Simulation summary

## amorphous oxide with a metal composition of In:Ga:Zn = 2:1:3, Zn atom (bonded to 4 O; 3.85 Å from the defect) at an O vacancy holding two H (charge +2; as one H on metal and a hydroxyl; the missing O was bonded to 1 Ga and 3 Zn; nearest metals Zn at 1.9 Å, Zn at 2.0 Å, Zn at 2.3 Å, Ga at 3.1 Å and Zn at 3.4 Å)
LAK on r2SCAN geometries results
remark: such values missed their lab check; a learned potential made the glass
C_Q(⁶⁷Zn): 31.6 MHz

## indium zinc oxide (amorphous, 1 In per 2 Zn), Zn atom (neighbours O at 1.95, 1.97 and 1.98 Å; H at 1.65 Å; nearest metal In at 2.87 Å; 1.64 Å from the defect) at interstitial H (charge -1; as H on metal; nearest metals Zn at 1.6 Å, In at 2.2 Å, Zn at 2.4 Å, Zn at 3.1 Å and In at 3.3 Å)
r2SCAN results
remark: such values missed their lab check; a learned potential made the glass; usually not the lowest form at this charge
C_Q(⁶⁷Zn): -12.4 MHz
η (EFG): 0.64

## amorphous Ga-Zn oxide (Ga:Zn = 1:2), Zn atom (bonded to 3 O; to 4 O without the defect; 1.58 Å from the defect) at an O vacancy (charge 0; the missing O was bonded to 1 Ga and 2 Zn; nearest metals Zn at 1.6 Å, Zn at 1.6 Å, Ga at 1.6 Å, Zn at 3.3 Å and Zn at 3.4 Å)
r2SCAN results
remark: such values missed their lab check; a learned potential made the glass
C_Q(⁶⁷Zn): -15.4 MHz
η (EFG): 0.64

## indium zinc oxide (amorphous, 1 In per 1 Zn), Zn atom (bonded to 4 O; 3.23 Å from the defect) at an O vacancy with one H 2.2 Å away (charge -1; as H on metal; the missing O was bonded to 2 In and 1 Zn; the metals nearest to the vacant site are In at 1.6 Å, In at 1.8 Å, Zn at 2.3 Å, In at 3.2 Å and In at 3.3 Å)
LAK on r2SCAN geometries results
remark: such values missed their lab check; a learned potential made the glass; the structure isn't a minimum in HSE06; it may ionize in a larger cell; metals trap two of the electrons, and in HSE06 such forms are almost never as stable as charge +1
C_Q(⁶⁷Zn): 30.0 MHz

## indium zinc oxide (amorphous, 1 In per 3 Zn), Zn atom (bonded to 4 O at 1.93 to 2.04 Å), no defects, quench #7
r2SCAN results
remark: such values missed their lab check; a learned potential made the glass
C_Q(⁶⁷Zn): 16.9 MHz
η (EFG): 0.51

## gallium zinc oxide (amorphous, 1 Ga per 5 Zn), Zn atom (bonded to 4 O at 1.92 to 2.02 Å) (the higher in coupling of 2 such), no defects, quench #5
r2SCAN results
remark: such values missed their lab check; a learned potential made the glass; the sign means little, as η is near 1
C_Q(⁶⁷Zn): 11.6 MHz
η (EFG): 0.92

## amorphous oxide with a metal composition of In:Ga:Zn = 1:3:6, Zn atom (neighbours O at 1.90, 1.90 and 2.00 Å; H at 1.63 Å; nearest metal Zn at 2.82 Å; 1.63 Å from the defect) at interstitial H (charge -1; as H on metal; nearest metals Zn at 1.6 Å, Zn at 1.7 Å, Zn at 2.8 Å, Zn at 2.8 Å and Ga at 2.9 Å)
HSE06 on r2SCAN geometries results
remark: such values missed their lab check; a learned potential made the glass; usually not the lowest form at this charge; includes a lasting rearrangement of the glass
C_Q(⁶⁷Zn): 8.7 MHz
η (EFG): 0.77

## underdense amorphous InGaZnO4 of density 4.75 g/cm³, Zn atom (neighbours O at 1.88, 1.89 and 1.92 Å; nearest metal Ga at 3.04 Å; 2.85 Å from the defect) at an O vacancy (charge +2; the missing O was bonded to 1 In and 3 Zn; nearest metals Zn at 2.0 Å, Zn at 2.5 Å, In at 2.5 Å, Zn at 2.9 Å and Zn at 3.2 Å)
r2SCAN results
remark: such values missed their lab check; a learned potential made the glass
C_Q(⁶⁷Zn): 53.7 MHz
η (EFG): 0.19

## indium zinc oxide (amorphous, 1 In per 5 Zn), Zn atom (bonded to 4 O at 1.92 to 1.98 Å) (the lower in coupling of 2 such), no defects, quench #3
r2SCAN results
remark: such values missed their lab check; a learned potential made the glass
C_Q(⁶⁷Zn): 11.6 MHz
η (EFG): 0.69

## amorphous oxide with a metal composition of In:Ga:Zn = 5:1:6, Zn atom (bonded to 4 O; 3.37 Å from the defect) at an O vacancy holding one H (charge +1; as H on metal; the missing O was bonded to 3 In and 1 Ga; nearest metals Ga at 1.7 Å, In at 2.4 Å, In at 2.4 Å, In at 2.8 Å and Zn at 3.5 Å)
HSE06 on r2SCAN geometries results
remark: such values missed their lab check; a learned potential made the glass
C_Q(⁶⁷Zn): 18.7 MHz

## amorphous In-Zn oxide (In:Zn = 2:1), Zn atom (bonded to 4 O; 3.68 Å from the defect) at two interstitial H from a split H2 (charge 0; as one H on metal and a hydroxyl; the metals nearest to either H are Zn at 1.8 Å, In at 2.0 Å, Zn at 2.5 Å, In at 2.6 Å and In at 2.6 Å)
HSE06 on r2SCAN geometries results
remark: such values missed their lab check; a learned potential made the glass
C_Q(⁶⁷Zn): 31.1 MHz

## amorphous oxide with a metal composition of In:Ga:Zn = 1:1:4, Zn atom (bonded to 4 O at 1.94 to 2.02 Å) (the higher in coupling of 2 such), no defects, quench #6
r2SCAN results
remark: such values missed their lab check; a learned potential made the glass
C_Q(⁶⁷Zn): 23.5 MHz
η (EFG): 0.20

## gallium zinc oxide (amorphous, 1 Ga per 1 Zn), Zn atom (bonded to 4 O; 3.15 Å from the defect) at an O vacancy holding one H (charge +1; as H on metal; the missing O was bonded to 2 Ga and 2 Zn; nearest metals Ga at 1.8 Å, Ga at 2.1 Å, Zn at 2.4 Å, Zn at 2.4 Å and Zn at 3.5 Å)
LAK on r2SCAN geometries results
remark: such values missed their lab check; a learned potential made the glass
C_Q(⁶⁷Zn): 22.6 MHz

## gallium zinc oxide (amorphous, 5 Ga per 1 Zn), Zn atom (bonded to 5 O; to 4 O without the defect; 2.55 Å from the defect) at interstitial H (charge +1; as a hydroxyl; nearest metals Ga at 2.4 Å, Zn at 2.5 Å, Zn at 2.5 Å, Ga at 2.6 Å and Ga at 2.8 Å)
r2SCAN results
remark: such values missed their lab check; a learned potential made the glass
C_Q(⁶⁷Zn): -25.4 MHz
η (EFG): 0.20

## amorphous oxide with a metal composition of In:Ga:Zn = 3:1:1, Zn atom (bonded to 4 O at 1.96 to 2.11 Å), no defects, quench #7
HSE06 on r2SCAN geometries results
remark: such values missed their lab check; a learned potential made the glass
C_Q(⁶⁷Zn): 23.1 MHz

## amorphous oxide with a metal composition of In:Ga:Zn = 1:2:1, Zn atom (bonded to 4 O; 2.57 Å from the defect) at interstitial H (charge -1; as a hydroxyl; nearest metals Ga at 2.2 Å, Zn at 2.4 Å, Zn at 2.5 Å, Ga at 2.5 Å and Zn at 2.6 Å)
HSE06 on r2SCAN geometries results
remark: such values missed their lab check; a learned potential made the glass; metals trap two of the electrons, and in HSE06 such forms are almost never as stable as charge +1; includes a lasting rearrangement of the glass
C_Q(⁶⁷Zn): -29.2 MHz

## amorphous In-Ga-Zn oxide (In:Ga:Zn = 2:3:1), Zn atom (bonded to 4 O; 3.46 Å from the defect) at an O vacancy (charge +2; the missing O was bonded to 1 In and 2 Ga; nearest metals Ga at 2.4 Å, In at 2.5 Å, Ga at 3.4 Å, In at 3.4 Å and Ga at 3.4 Å)
r2SCAN results
remark: such values missed their lab check; a learned potential made the glass; includes a lasting rearrangement of the glass
C_Q(⁶⁷Zn): -26.5 MHz
η (EFG): 0.32

## amorphous oxide with a metal composition of In:Ga:Zn = 1:4:1, Zn atom (bonded to 4 O; 3.30 Å from the defect) at an O vacancy (charge +2; the missing O was bonded to 2 Ga and 2 Zn; nearest metals Ga at 2.0 Å, Zn at 2.4 Å, Ga at 2.8 Å, Zn at 2.9 Å and Zn at 3.3 Å)
r2SCAN results
remark: such values missed their lab check; a learned potential made the glass
C_Q(⁶⁷Zn): 16.7 MHz
η (EFG): 0.50

## amorphous oxide with a metal composition of In:Ga:Zn = 3:2:1, Zn atom (bonded to 4 O; 3.99 Å from the defect) at an O vacancy holding one H (charge -1; as H on metal; the missing O was bonded to 2 In, 1 Ga and 1 Zn; nearest metals Ga at 1.9 Å, Zn at 2.1 Å, In at 2.2 Å, In at 2.4 Å and In at 3.6 Å)
HSE06 on r2SCAN geometries results
remark: such values missed their lab check; a learned potential made the glass; it may ionize in a larger cell; metals trap two of the electrons, and in HSE06 such forms are almost never as stable as charge +1
C_Q(⁶⁷Zn): 22.9 MHz

## amorphous oxide with a metal composition of In:Ga:Zn = 2:1:1, Zn atom (bonded to 6 O at 2.07 to 2.21 Å), no defects, quench #8
HSE06 on r2SCAN geometries results
remark: such values missed their lab check; a learned potential made the glass
C_Q(⁶⁷Zn): 8.4 MHz

## indium zinc oxide (amorphous, 5 In per 1 Zn), Zn atom (bonded to 4 O; 2.46 Å from the defect) at interstitial H (charge -1; as H on metal; nearest metals Zn at 1.7 Å, In at 2.0 Å, Zn at 2.5 Å, Zn at 3.2 Å and In at 3.3 Å)
LAK on r2SCAN geometries results
remark: such values missed their lab check; a learned potential made the glass; usually not the lowest form at this charge
C_Q(⁶⁷Zn): -18.4 MHz

## amorphous In-Ga-Zn oxide (In:Ga:Zn = 1:1:2), Zn atom (bonded to 4 O at 1.95 to 2.07 Å), defect-free, quenched sample 8
r2SCAN results
remark: such values missed their lab check; a learned potential made the glass
C_Q(⁶⁷Zn): -20.2 MHz
η (EFG): 0.16

## amorphous oxide with a metal composition of In:Ga:Zn = 2:1:2, Zn atom (bonded to 4 O; 2.60 Å from the defect) at an O vacancy (charge 0; the missing O was bonded to 1 Ga and 3 Zn; nearest metals Zn at 1.2 Å, Ga at 1.9 Å, Zn at 2.3 Å, Zn at 2.6 Å and Zn at 3.6 Å)
LAK on r2SCAN geometries results
remark: such values missed their lab check; a learned potential made the glass
C_Q(⁶⁷Zn): -32.0 MHz

## amorphous oxide with a metal composition of In:Ga:Zn = 3:1:2, Zn atom (neighbours O at 1.91, 2.01 and 2.05 Å; H at 1.67 Å; nearest metal Zn at 2.66 Å; 1.67 Å from the defect) at an O vacancy with one H 4.0 Å away (charge -1; as H on metal; the missing O was bonded to 2 In and 2 Zn; the metals nearest to the vacant site are In at 1.3 Å, In at 1.7 Å, In at 2.8 Å, Zn at 3.8 Å and Ga at 3.8 Å)
HSE06 on r2SCAN geometries results
remark: such values missed their lab check; a learned potential made the glass; metals trap two of the electrons, and in HSE06 such forms are almost never as stable as charge +1; the sign means little, as η is near 1
C_Q(⁶⁷Zn): -22.3 MHz
η (EFG): 0.92